Simulation summary

amorphous SiO2 with a free OH coverage of 1.4 per nm², reaction Si* + iPrOH(g) → Si(OiPr)* + H* (on O) at a top Si atom (originally bonded to 4 O), 1.45 nm^2 surface supercell | RPBE//r2SCAN+rVV10 (remark: not checked against measurements; one patch of a glass that a learned potential made; the site is in a strained three-membered ring; the surface is metastable, as it has a lower form) | reaction energy of the ligand's uptake: -0.71 eV
I-doped Pd(111) (one substitutional dopant, site 2.3 Å below the surface) | rev-vdW-DF2 (remark: this method missed its lab check on pure metals) | substitution energy (I taken from gaseous HI minus ½ H2, Pd returned to solid Pd): 0.10 eV | segregation energy (from the like site 4.5 Å deep, negative if this site is favored): -0.11 eV
FCC Ag symmetric tilt grain boundary (Σ29, tilt axis [11-2], plane (423)) | PBEsol (remark: not checked against measurements) | work of separation: 1.65 J/m²
NH2/NH-terminated amorphous Si3N4 (4.3 NH2/nm², 4.3 NH/nm²), reaction [C2F3O2]* + HfCl4 → Cl* + [C2F3O2]HfCl3 at a full inhibitor layer of CF3COOH (bound by CF3COOH + NH2* → C2O2F3* + NH3; 3.4 per nm²), lateral cell area 1.16 nm², under 10 Pa of gas | transition-state theory on r2SCAN+rVV10 (remark: not checked against measurements; its edge-sharing tetrahedra may be unusually reactive; one patch of a glass that a learned potential made; the slab has a lower form; with estimated vibrations) | log10 of the net rate per site in s⁻¹, ignoring competing reactions (150 °C): -13.4 | log10 of the net rate per site in s⁻¹, ignoring competing reactions (250 °C): -11.2 | log10 of the net rate per site in s⁻¹, ignoring competing reactions (350 °C): -9.7
c-silicon, C–Ge complex (C_i–Ge_Si), Cs geometry, charge q = +1 | HSE06 at r2SCAN's lattice | bond length C-Si (the shortest at the defect, 64-site cell, one k-point): 1.765 Å
thermal ALD of Rh on Rh(111) from Rh(C2H4)2(acac), then SiH4, doses: 10 Pa for 2 s then 100 Pa for 10 s, with 5 s purges, acac: acetylacetonate | a mean-field microkinetic model on optB88-vdW//rev-vdW-DF2 (worse than guessing on published processes) (remark: this model missed its lab check; the model has no sink for the precursor's carbon, so any that stays limits growth; saturation is unsure, as dense layers rebuild the surface; no growth of Rh, with solid Si favoured; that may be false, as this functional puts deposition too far uphill) | net Rh growth per cycle (200 °C): 0.00 atoms/nm² | net Rh growth per cycle (300 °C): 0.0081 atoms/nm² | net Rh growth per cycle (400 °C): 0.018 atoms/nm²
bixbyite In2O3 [Ia-3], Li on In's site, charge -1, spin 1/2, on the In site with 6 O at a mean 2.19 Å, about C1 symmetry, nucleus: O with 1 Li at 2.09 Å and 3 In at 2.15 to 2.18 Å, 2.92 Å from the atom with the most spin | HSE06 (remark: this charge is never the stable one) | isotropic ¹⁷O hyperfine coupling a: -5.49 MHz | axial ¹⁷O hyperfine coupling b (A∥ = a + 2b): -6.45 MHz | quadrupole coupling eQVzz/h of ¹⁷O: 2.65 MHz | field-gradient asymmetry η: 0.22 | net spin on the atom (in its Voronoi cell): 0.035 electrons | net s spin on the atom (in its PAW sphere): 0.001 electrons
ZrCl4 adsorbed on chlorinated rutile TiO2(110) with 2.6 terminal and 2.6 bridging Cl per nm², associative (non-dissociative) adsorption at 0.87 nm⁻² | r2SCAN+rVV10 (remark: not checked against measurements; depends on the slab's thickness) | adsorption energy (negative if bound): -1.10 eV
a-InGaZnO4 (low density, 5.24 g/cc), Zn atom (bonded to 4 O; to 5 O without the defect; 2.24 Å from the defect) at an O vacancy (charge 0; the missing O was bonded to 2 In and 1 Zn; nearest metals In at 1.6 Å, In at 1.7 Å, Zn at 2.2 Å, Ga at 3.2 Å and Zn at 3.3 Å) | HSE06 on r2SCAN geometries (remark: such values missed their lab check; a learned potential made the glass) | quadrupole coupling C_Q of ⁶⁷Zn: 25.6 MHz
the aqueous cleavage of the B-O bond of B(OH)2-OPO(OH)2 (a cluster model of borophosphosilicate glass) by acid hydrolysis with H3O⁺, 3 further explicit waters, etchant at 1 mol/L, associative path | r2SCAN-D4/SMD//B3LYP-D4 (remark: this method missed its lab check; the change with temperature is unreliable; probably too high, as the hydronium must stay beside the bond) | log10 of the Eyring rate per bond in s⁻¹ (80 °C, 1 mol/L of etchant): 5.5 | log10 of the Eyring rate per bond in s⁻¹ (160 °C, 1 mol/L of etchant): 4.8
EtCpH adsorbed on Al/Ir-terminated IrAl(110), EtCpH: 1-ethylcyclopentadiene | rev-vdW-DF2 (remark: this method missed its lab check) | adsorption energy (negative if bound): -2.09 eV | formation energy (against CH4(g) and H2(g)): 5.02 eV
IrIn3 [#62], DFT-r2SCAN optimised structure, c0 < a0 < b0 | PBEsol | mean Fermi velocity: 5.47 ×10⁵ m/s
amorphous HfO2 with 6.7 OH per nm², reaction HfCl4 → HfCl3* + Cl* at a full inhibitor layer of butanethiol (bound by BuSH + OH* → C4H9S* + H2O; 3.3 per nm²), 1.19 nm² cell, gas at 10 Pa | transition-state theory on rev-vdW-DF2//r2SCAN+rVV10 (remark: not checked against measurements; an unconfirmed saddle; one patch of a glass that a learned potential made; with estimated vibrations) | log10 of the rate constant of the reaction from the adsorbed state in s⁻¹ (250 °C): 5.2
dissociation of an isolated WFCl molecule into WF and Cl⁻ upon capture of a free electron | B2GP-PLYP-D3(BJ)//ωB97X-D3(BJ) (remark: not checked against measurements; includes a large, rough spin-orbit shift; a ground state's spin is unsure) | thermochemical threshold energy at 0 K: 1.50 eV
AlN (wurtzite), Gd content 16.7% of cation sites, (0001)-oriented film at +3% epitaxial strain, biaxial, one Al40Gd8N48 special quasirandom structure, uniform switching through the hexagonal layered (h-BN-type) phase | PBEsol | spontaneous polarization (half the charge switched along c): 104.4 μC/cm²
reaction Ti(CH3CH(CH3)O)4(NH2)* → Ti(CH3CH(CH3)O)3(NH2)* + CH3CH(CH3)O* on N/Ti-terminated TiN(100) | rev-vdW-DF2 | Ti-O distance in the transition state (breaking bond): 3.50 Å | magnitude of the transition state's imaginary frequency (rigid slab): 24 cm-1 | net Bader charge on the adsorbate in the transition state: -1.13 e | zero-point correction to the forward barrier: -0.04 eV
formation of CH3C(CH3)CH3* and NH2* from (CH3)3CNH2* on the Mo/N-terminated (001) facet of β-phase Mo2N | optB88-vdW//rev-vdW-DF2 (remark: not checked against measurements) | reaction energy (each species adsorbed separately): -0.32 eV
MoOCl3* → MoCl3* + O* on the Si-terminated tetragonal MoSi2(112) surface | rev-vdW-DF2 (remark: this method missed its lab check; the saddle has no imaginary mode on a rigid slab; it probably has a faster way to split) | activation barrier from the adsorbed reactant: 0.50 eV | energy of the transition state relative to the gas-phase reactant: -2.64 eV
non-crystalline Al2O3 with 7.2 surface OH groups per square nanometer, reaction O-H* + SiH4 → O-SiH3* + H2, lateral cell area 1.11 nm², under 10 Pa of gas | transition-state theory on HSE06-D3(BJ)//r2SCAN+rVV10 (remark: r2SCAN+rVV10 missed its lab check on sticking probabilities; a higher saddle may lie on the way; an unconfirmed saddle; an upper limit; from a constrained structure, not a true saddle; includes a surface proton's move; one patch of a glass that a learned potential made; other bonds change too; the slab has a lower form) | Arrhenius activation energy of the reaction from the adsorbed state (250 °C): 0.79 eV | log10 of the rate constant of the reaction from the adsorbed state in s⁻¹ (250 °C): 4.0
gaseous CCl2Br2, name: dibromodichloromethane | ωB97M-V//ωB97X-D3(BJ) | vertical ionization energy: 10.54 eV
clean Si-Co-Si trilayer-terminated CoSi2(111), surface Co atom (bonded to 7 Si, and to In of the adsorbate; 0.6 Å below the adsorbate-free surface's top heavy atom) beside reacted InCl3 (split into Cl2In (on Co and Si) and Cl (on Co and Si)), 0.91 nm⁻² coverage | RPBE ΔSCF on r2SCAN+rVV10 geometries (remark: its lab check passed, but had no case like this; its calibration, in a metal, may not carry over; other products may be lower) | core-level Co 2p3/2 binding energy (from the Fermi level, calibrated to one measured line): 778.45 eV
gas-phase reaction SiH2(thf) → SiH2 + THF, thf: tetrahydrofuran | ωB97M(2)//PBE0-D3(BJ) (remark: not checked against measurements) | bond dissociation enthalpy at 298 K: 95.6 kJ/mol
wurtzite gallium nitride [#186], Ga-on-N antisite (GaN), spin magnetic moments of 1 and 2 μB in charge states +3 and +2, respectively, metastable in charge state +2 | DD-r2SCAN (remark: one charge is never the lowest (negative U)) | transition level above valence band (+3/+2): 1.17 eV | transition level below conduction band (+3/+2): 2.52 eV
lithium niobate [#161], LiNbO3-type, (01-12)[0-111] shear, other stress components relaxed | PBEsol (remark: the same calculation in r2SCAN missed its lab check) | ideal shear strength (first peak of the true stress): 10.2 GPa
SiH4* on ScSi(010) (Sc/Si termination, cell with c < a < b) | optB88-vdW//rev-vdW-DF2 (remark: the same calculation in rev-vdW-DF2 missed its lab check) | adsorption energy (negative if bound): -1.11 eV
gaseous IrOCl3, name: trichlorooxoiridium | ωB97M-V//ωB97X-D3(BJ) | Cl 3p share of the orbital emptied by vertical ionization: 45 % | Ir 5d share of the orbital emptied by vertical ionization: 44 % | O 2p share of the orbital emptied by vertical ionization: 10 % | root-mean-square radius of the orbital emptied by vertical ionization: 1.9 Å
tetragonal polymorph of Hf0.5Zr0.5O2 (P42/nmc) with silicon replacing 6.25% of the host cations, εxx = εyy = -1% referred to the polar phase's (111) plane, this phase's own lowest-energy orientation, one SQS realization, Hf15Zr15Si2O64 | r2SCAN+rVV10 (remark: this method missed its lab check; the tetragonal cell is distorted, and is tetragonal only on average) | energy relative to the polar Pca21 film: -40.9 meV per formula unit
NiPdGe [#129], at the r2SCAN equilibrium geometry | PBEsol | product ρλ of resistivity and mean free path (constant mean free path, along a): 25.6 ×10⁻¹⁶ Ω m² | product ρλ of resistivity and mean free path (constant mean free path, along c): 31.0 ×10⁻¹⁶ Ω m² | product ρλ of resistivity and mean free path (constant mean free path, from the conductivity's mean over directions): 27.2 ×10⁻¹⁶ Ω m²
gas-phase dissociative electron attachment e⁻ + RhMe(CO) → Rh(CO)⁻ + CH3 | CCSD(T)//ωB97X-D3(BJ) (remark: not checked against measurements; some of this molecule's thresholds have a large triples correction) | thermochemical threshold energy at 0 K: 0.94 eV
clean, atomically smooth (111) surface of body-centered cubic molybdenum, single primitive cell in the surface plane, no lateral supercell | r2SCAN (remark: not checked against measurements) | fraction of electrons reflected into another band: 0.46
aqueous cleavage of the Si-O bond of Si(CH2Cl)(OH)2-OSiH3 (a cluster model of a low-k film or a silane's monolayer) by F⁻, associative attack at 1 molar etchant, with 3 more water molecules included explicitly | ωB97M-V/SMD//B3LYP-D4 (remark: this method missed its lab check) | Gibbs energy of the reactant complex relative to the separated reactants (25 °C): 13.5 kJ/mol | Gibbs energy of the first transition state relative to the separated reactants (Si-F forms, 25 °C): 38.2 kJ/mol | Gibbs energy of the intermediate relative to the separated reactants (adduct, 25 °C): 29.4 kJ/mol | Gibbs energy of the second transition state relative to the separated reactants (Si-O breaks, 25 °C): 61.9 kJ/mol | Gibbs energy of the product complex relative to the separated reactants (25 °C): 35.7 kJ/mol
elementary step SiH2Cl* → SiH2* + Cl* on the Si-terminated (210) surface of TiSi (cell with b < c < a) | optB88-vdW//rev-vdW-DF2 (remark: the same calculation in rev-vdW-DF2 missed its lab check) | activation barrier from the adsorbed reactant: 0.05 eV